DFT results

r2SCAN+SOC predicts that the (11-20) surface plane of BaLaPd2Sb2 in P-3m1 (9.1 Å thin film) (remark: doubtful) has a N(E) within ~0.2 eV of EF of 0.576 states/eV per atom. r²SCAN predicts that HfTiGe in P-62m has a N(E) within ~0.2 eV of EF of 0.483 states/eV per atom. HSE03 predicts that a (111)-oriented slab of CoPt3 (approx. thickness 11 Å, Fe instead of the outermost Co) has a N(E) within ~0.2 eV of EF of 0.560 states/eV per atom, a DOS spin polarization near EF of -2.85 % and a largest single-site spin moment (m_max) of 3.765 Bohr magnetons. r2SCAN+rVV10 predicts that the (110) surface plane of Heusler MnPd2Sn (6.7 Å thin film) has a N(E) within ~0.2 eV of EF of 0.380 states/eV per atom and a largest single-site spin moment (m_max) of 4.467 Bohr magnetons. r2SCAN+D3(BJ)-ATM predicts that the (100) surface plane of YIrPtSi2 in P4/nmm (4.1 Å thin film) has a N(E) within ~0.2 eV of EF of 0.742 states/eV per atom. WC gives a (101)-oriented slab of Ti2Pd (approx. thickness 12 Å, Bi instead of the outermost Ti) a N(E) within ~0.2 eV of EF of 0.792 states/eV per atom. r²SCAN gives a (110) film of Y2RuCo (about 7 Å thick, with Pt for the outermost Co) a N(E) within ~0.2 eV of EF of 0.592 states/eV per atom and a largest single-site spin moment (m_max) of 1.579 Bohr magnetons. HSE12 predicts that a (110)-oriented slab of Zr3Fe2Rh (~9 Å slab cut parallel to {110} of the cubic parent structure, with Ni occupying the outermost Fe sites) has a N(E) within ~0.2 eV of EF of 0.371 states/eV per atom, a DOS spin polarization near EF of 22.38 % and a largest single-site spin moment (m_max) of 2.382 Bohr magnetons. SCAN+rVV10 gives the (110) surface of MgRh2Al in P4/mmm (8.5 Å film) a N(E) within ~0.2 eV of EF of 0.499 states/eV per atom. LDA (VWN) predicts that the (110) surface plane of CaAuGa in C2/m (7.8 Å thin film) has a N(E) within ~0.2 eV of EF of 0.709 states/eV per atom. HSE06 gives the (001) surface plane of GdNi4As2 in P4_2/mnm (9.3 Å thin film) a N(E) within ~0.2 eV of EF of 0.136 states/eV per atom, a DOS spin polarization near EF of 16.70 % and a largest single-site spin moment (m_max) of 7.070 Bohr magnetons. GGA-PBEsol predicts that Ta4Ru in I4/m has a N(E) within ~0.2 eV of EF of 0.629 states/eV per atom.